Calculations on an O atom (neighbours In at 2.05 Å (which has 5 O), In at 2.09 Å (6 O), In at 2.16 Å (6 O); 2.6 Å from the defect) at interstitial H (charge -1; as H on metal; nearest metals In at 1.7 Å, Ga at 2.4 Å, In at 2.6 Å, In at 3.1 Å and In at 3.2 Å) in amorphous-phase InGaZnO4 with DFT (r2SCAN) (remark: not checked against measurements; a learned potential made the glass; usually not the lowest form at this charge; without the cell's charged background, about 0.2 eV higher per unit of positive charge; with the core hole its sign may differ) yield an initial-state O 1s core-level binding energy shift relative to the O average in the defect-free film of -0.52 eV and an initial-state oxygen 1s core-electron binding energy minus that of the same atom without the defect of -0.94 eV.